Simulation summary

Task: estimate the r²SCAN result for the (11-20) surface of Mn6PbSn (P-6m2).
Answer: surface energy σ 0.95 J/m^2

Q: What does a learned potential, quasi-harmonic to first order, on a structure that the potential relaxed and DFT didn't give for Ni3CoO4 (I4/mmm, no. 139)?
A: The α_L (directional avg., 300 K, ML potential) is 9.7 ppm/K, the average linear CTE (300–1000 K, MLIP) is 11.3 ppm/K, the MLIP-predicted mode-averaged Gruneisen parameter at T = 300 K is 1.62, the MLIP-predicted isochoric thermal pressure coefficient at 300 K is 5.97 MPa/K, the α_a(300 K) from a machine-learned interatomic potential is 9.8 ppm/K and the α_b (300 K, MLIP) is 9.8 ppm/K.

Task: estimate the r²SCAN result for La5Mn3N8 (P4/mmm).
Answer: magnetic polarization (J = μ_0M) from r2SCAN 0.00 T

Q: What does r²SCAN give for Sm2MoMn3Ge4 (Pm, no. 6) (remark: 4f moments left out; the magnetic order is undecided)?
A: The magnetic moment per atom is 0.00 μB per atom.